DFT results

| Compound | Space group | Theory | Remark | C11 [GPa] | C12 [GPa] | C13 [GPa] | C22 [GPa] | C23 [GPa] | C33 [GPa] |
|---|---|---|---|---|---|---|---|---|---|
| CoPt$_2$Se$_6$ | C2/m | r²SCAN+rVV10 | elastically unstable | 61.6 | 23.2 | 24.8 | 133 | 58.2 | 128 |